Formula	Symmetry	Case	Method	Remark	Result
[VCl(H2O)5]²⁺(aq)	-	octahedral, triplet	ωB97M-V/SMD//B3LYP-D4 with no outer waters	-	vanadium–chlorine Wiberg bond order (WBO) 0.71; smallest V–O(water) Wiberg bond index (WBI) 0.28; WBI_max(V–OH₂) 0.42
amorphous-phase InGaZnO4	-	O atom (bonded to 1 In, 2 Ga and 1 Zn at 1.87 to 2.26 Å), defect-free, quenched sample 5	r2SCAN with semicore states	such values missed their lab check; a learned potential made the glass; the sign means little, as η is near 1	C_Q(¹⁷O) 2.06 MHz
TiO2:Al (rutile, 2 Al_Ti + 1 V_O in 16 f.u.)	-	lowest arrangement found, (110) film at +1% biaxial strain, space group Cm	r2SCAN+rVV10	not checked against measurements; the rutile cell can't hold a distortion that may lower it; for one orientation of the dopants	oxygen character of the valence-band-edge states 0.98; titanium character of the conduction-band-edge states 0.95; oxygen character of the conduction-band-edge states 0.05
Al2O3/GaN(0001) interface	-	N atom (bonded to 3 Ga at 1.93 to 1.97 Å and 1 Al at 1.98 Å; 3.5 Å from the defect's centre; 0.8 Å into the GaN from the interface at the N face (000-1) of GaN) at interstitial H (charge +1; 2.3 Å into the GaN from the interface at the N face (000-1) of GaN) in a stack	r2SCAN ΔSCF on HSE06 geometries	atoms' shifts narrowly missed their lab check; one small model of the interface; the glass has partly ordered	N 1s XPS chemical shift relative to the average binding energy inside defect-free GaN 0.41 eV
elementary step RuF5* + * → RuF4* + F* on Ru(0001)	-	-	RPBE//rev-vdW-DF2	-	activation energy (Ea) relative to the adsorbed reactant state 0.26 eV; ETS relative to the gas-phase reactant -2.56 eV
TiO2:Al (rutile, 2 Al_Ti + 1 V_O in 8 f.u.)	-	lowest arrangement found, (100) film clamped to the lattice of RuO2, space group P1	DD-PBE0 on r2SCAN+rVV10 geometries	not checked against measurements; functionals give different space groups	theoretical energy band gap 3.8 eV
clean TiN (100) facet	-	tricarbonyl(cycloheptatriene)molybdenum adsorbed on a full inhibitor layer of butanethiol (bound by BuSH → C4H9S* + ½ H2; 5.6 per nm²), 1.78 nm² cell, gas at 10 Pa	transition-state theory on rev-vdW-DF2//r2SCAN+rVV10	not checked against measurements; its electronic state is in doubt; the reference layer relaxed to a lower form; with estimated vibrations	log10 of the equilibrium fractional coverage by the intact molecule at 250 °C, ignoring reactions -11.2
reaction SiCl2* → SiCl* + Cl* on Si-terminated ZrSi2(021) (axes c < a < b)	-	-	RPBE//rev-vdW-DF2	the saddle is mainly another motion than the bond's breaking	activation energy (Ea) relative to the adsorbed reactant state 0.30 eV; ETS relative to the gas-phase reactant -1.38 eV
NiAl	Pm-3m, no. 221	bound Ar–vacancy pair, with the vacancy on the Al site,	PBEsol on rescaled r2SCAN geometries	not checked against measurements; the small cell strains the interstitial, raising its energy; the lone vacancy reconstructs, with one Ni atom moved from its own site to a site of Al	log₁₀ cv for 50% Ar trapping at 100 °C (cv in vacancies per host atom) -69.8; log₁₀ cv for 50% Ar trapping at 400 °C (cv in vacancies per host atom) -38.2; log₁₀ cv for 50% Ar trapping at 800 °C (cv in vacancies per host atom) -23.5
gaseous SbO2⁺	-	triplet, cation of: antimony dioxide	ωB97M-V//ωB97X-D3(BJ)	the singlet is spin-contaminated, so the true gap is probably about twice this; a ground state's spin is unsure	singlet–triplet electronic energy gap (ES − ET) 0.06 eV
HfN	Fm-3m	Li migration by the vacancy mechanism, on Hf's site, paired with a vacancy of Hf, rich limits set by the pure elements or spontaneous vacancies, ignoring other compounds	optB86b-vdW on r2SCAN geometries	the same calculation in r2SCAN missed its lab check; diffusion in real samples may be far faster	Q with thermal equilibrium vacancies (Hf-rich limit) 5.33 eV; Q with thermal equilibrium vacancies (N-rich limit) 3.67 eV
clean Al(111) surface	-	etch step Cl2(g) → 2 Cl (each on 1 Al) (Cl2 breaking its Cl-Cl bond), 1.10 nm² cell	r2SCAN+rVV10	-	ZPE correction to the reaction energy (separated reactants → product) 0.02 eV